DFT results

r2SCAN gives Hf2PtP2 (P63/mmc) a σ_abs/V for a small spherical nanoparticle in water at λ = 400–700 nm of 13 μm²/μm³ and a σ_abs/V for a small spherical nanoparticle in water at λ = 700–1350 nm of 4.6 μm²/μm³.
r2SCAN predicts that FrHg3F9 (P6/mmm) has a σ_abs/V for a small spherical nanoparticle in water at λ = 400–700 nm of 7.2 μm²/μm³ and a σ_abs/V for a small spherical nanoparticle in water at λ = 700–1350 nm of 45 μm²/μm³.
r2SCAN predicts that TiNi4Pt3 (I4/mmm) has a σ_abs/V for a small spherical nanoparticle in water at λ = 400–700 nm of 10 μm²/μm³ and a σ_abs/V for a small spherical nanoparticle in water at λ = 700–1350 nm of 2.9 μm²/μm³.
r2SCAN predicts that Mg3Ag2In3 (R32) has a σ_abs/V for a small spherical nanoparticle in water at λ = 400–700 nm of 7.3 μm²/μm³ and a σ_abs/V for a small spherical nanoparticle in water at λ = 700–1350 nm of 2.8 μm²/μm³.
r2SCAN predicts that Ba2ZrIrO6 (Fm-3m) has a σ_abs/V for a small spherical nanoparticle in water at λ = 400–700 nm of 2.3 μm²/μm³ and a σ_abs/V for a small spherical nanoparticle in water at λ = 700–1350 nm of 1.0 μm²/μm³.
r2SCAN predicts that Co2NiRh5 (I4/mmm) has a σ_abs/V for a small spherical nanoparticle in water at λ = 400–700 nm of 8.9 μm²/μm³ and a σ_abs/V for a small spherical nanoparticle in water at λ = 700–1350 nm of 2.3 μm²/μm³.
r2SCAN predicts that SrIrPtGa2 (P4/nmm) has a σ_abs/V for a small spherical nanoparticle in water at λ = 400–700 nm of 21 μm²/μm³ and a σ_abs/V for a small spherical nanoparticle in water at λ = 700–1350 nm of 5.3 μm²/μm³.
r2SCAN gives LuPt (Pnma) a σ_abs/V for a small spherical nanoparticle in water at λ = 400–700 nm of 17 μm²/μm³ and a σ_abs/V for a small spherical nanoparticle in water at λ = 700–1350 nm of 5.7 μm²/μm³.
r2SCAN predicts that Ti4GaAlO2 (P-6m2) has a σ_abs/V for a small spherical nanoparticle in water at λ = 400–700 nm of 16 μm²/μm³ and a σ_abs/V for a small spherical nanoparticle in water at λ = 700–1350 nm of 3.9 μm²/μm³.
r2SCAN predicts that AgAu5Zn3 (P63/mcm) has a σ_abs/V for a small spherical nanoparticle in water at λ = 400–700 nm of 25 μm²/μm³ and a σ_abs/V for a small spherical nanoparticle in water at λ = 700–1350 nm of 1.9 μm²/μm³.
r2SCAN predicts that Pd15AuIn4 (P4/mmm) has a σ_abs/V for a small spherical nanoparticle in water at λ = 400–700 nm of 19 μm²/μm³ and a σ_abs/V for a small spherical nanoparticle in water at λ = 700–1350 nm of 5.0 μm²/μm³.
r2SCAN predicts that Y3Mg3Rh2Al (P-62m) has a σ_abs/V for a small spherical nanoparticle in water at λ = 400–700 nm of 16 μm²/μm³ and a σ_abs/V for a small spherical nanoparticle in water at λ = 700–1350 nm of 5.1 μm²/μm³.
r2SCAN predicts that MoAl5 (R-3c) has a σ_abs/V for a small spherical nanoparticle in water at λ = 400–700 nm of 8.1 μm²/μm³ and a σ_abs/V for a small spherical nanoparticle in water at λ = 700–1350 nm of 2.7 μm²/μm³.
r2SCAN gives Y2Pt6Sn (C2/m) a σ_abs/V for a small spherical nanoparticle in water at λ = 400–700 nm of 15 μm²/μm³ and a σ_abs/V for a small spherical nanoparticle in water at λ = 700–1350 nm of 4.6 μm²/μm³.
r2SCAN predicts that AuZn12Ga6 (R-3) has a σ_abs/V for a small spherical nanoparticle in water at λ = 400–700 nm of 7.3 μm²/μm³ and a σ_abs/V for a small spherical nanoparticle in water at λ = 700–1350 nm of 2.2 μm²/μm³.
r2SCAN gives Mg2Au8Zn (Immm) a σ_abs/V for a small spherical nanoparticle in water at λ = 400–700 nm of 22 μm²/μm³ and a σ_abs/V for a small spherical nanoparticle in water at λ = 700–1350 nm of 1.9 μm²/μm³.
r2SCAN gives Mg3Pd4As (R-3m) a σ_abs/V for a small spherical nanoparticle in water at λ = 400–700 nm of 23 μm²/μm³ and a σ_abs/V for a small spherical nanoparticle in water at λ = 700–1350 nm of 5.2 μm²/μm³.
r2SCAN predicts that BaIn3Ga (Cmcm) has a σ_abs/V for a small spherical nanoparticle in water at λ = 400–700 nm of 12 μm²/μm³ and a σ_abs/V for a small spherical nanoparticle in water at λ = 700–1350 nm of 4.9 μm²/μm³.
r2SCAN predicts that ThMgPd2Ge2 (P-3m1) has a σ_abs/V for a small spherical nanoparticle in water at λ = 400–700 nm of 17 μm²/μm³ and a σ_abs/V for a small spherical nanoparticle in water at λ = 700–1350 nm of 9.7 μm²/μm³.
r2SCAN predicts that Ca3Cu4Zn2 (C2/m) has a σ_abs/V for a small spherical nanoparticle in water at λ = 400–700 nm of 28 μm²/μm³ and a σ_abs/V for a small spherical nanoparticle in water at λ = 700–1350 nm of 4.9 μm²/μm³.
r2SCAN predicts that Pd3PtBi2 (Immm) has a σ_abs/V for a small spherical nanoparticle in water at λ = 400–700 nm of 14 μm²/μm³ and a σ_abs/V for a small spherical nanoparticle in water at λ = 700–1350 nm of 3.6 μm²/μm³.
r2SCAN gives Mg3RhIr2Sn3 (P-62m) a σ_abs/V for a small spherical nanoparticle in water at λ = 400–700 nm of 21 μm²/μm³ and a σ_abs/V for a small spherical nanoparticle in water at λ = 700–1350 nm of 5.5 μm²/μm³.
r2SCAN predicts that ScZr3Sn2C2 (P3m1) has a σ_abs/V for a small spherical nanoparticle in water at λ = 400–700 nm of 15 μm²/μm³ and a σ_abs/V for a small spherical nanoparticle in water at λ = 700–1350 nm of 6.1 μm²/μm³.
r2SCAN gives Mg2Ag3Zn2 (C2/m) a σ_abs/V for a small spherical nanoparticle in water at λ = 400–700 nm of 13 μm²/μm³ and a σ_abs/V for a small spherical nanoparticle in water at λ = 700–1350 nm of 3.2 μm²/μm³.